DFT results

PBE gives GaRuReW (space group #216) a density of 15.16 g/cc, an energy relative to competing phases of 124 meV/atom, an energy of cohesion of 6.45 eV atom⁻¹ and an electronic density of states at the Fermi level N(E_F) of 0.20 per eV per atom.